First-principles data

* m-HfO2, Hf interstitial (Hf(i)), charge 0, atom: O with 4 Hf at 2.10 to 2.19 Å, 2.1 Å from the defect: PBEsol ΔSCF on r²SCAN geometries (remark: such values missed their lab check) oxygen 1s core-electron binding energy minus its value at the same site in the defect-free lattice 0.49 eV, O 1s core-level shift with respect to the site-averaged pristine bulk value 0.25 eV
* C2H4(ads) on Mo3Si(110) with Si termination: optB88-vdW//rev-vdW-DF2 (remark: the same calculation in rev-vdW-DF2 missed its lab check on binding energies) harmonic Gibbs free energy of adsorption at 10 Pa and 200 °C 0.46 eV, harmonic Gibbs free energy of adsorption at 10 Pa and 300 °C 0.71 eV, harmonic Gibbs free energy of adsorption at 10 Pa and 400 °C 0.95 eV